Compound, System, Method, Remark, "Log10 of the net rate per site in s⁻¹, ignoring competing reactions (150 °C)", "Log10 of the net rate per site in s⁻¹, ignoring competing reactions (250 °C)", "Log10 of the net rate per site in s⁻¹, ignoring competing reactions (350 °C)", "Log10 of the net rate per site in s⁻¹, ignoring competing reactions (450 °C)"
amorphous Al2O3 with 7.2 OH per 100 Å² of surface, "reaction RuCp2 → Ru(C5H5)* + C5H5* (RuCp2 = bis(cyclopentadienyl)ruthenium), 1.11 nm² periodic slab, gas held at 10 Pa", transition-state theory on r2SCAN+rVV10, "this method missed its lab check on sticking probabilities; a higher saddle may lie on the way; one patch of a glass that a learned potential made; the product can fall back, so it assumes a further step that takes 1 s; the saddle covers only part of the step; the saddle may be that of another motion; the slab has a lower form; with estimated vibrations", -37.7, -33.1, -30.0, -27.8